Computed values

[vdW-DF-C09] tetragonal WRuCu (I4mm, no. 107), +1% (110) biaxial strain: density of states within about 0.2 eV of the Fermi level = 0.938 states/eV per atom, mean Fermi velocity = 2.154 10⁵ m/s
[PBEsol+SOC] rhombohedral Sc2FeCo3 (R-3m, no. 166): calculated band gap = 0.0 eV
[r2SCAN] SbP (C2/m), at 0.5 GPa: volume = 27 Å³ per atom
[PBEsol] Hf3Ru (Pm-3n): density of states within about 0.2 eV of the Fermi level = 1.162 states/eV per atom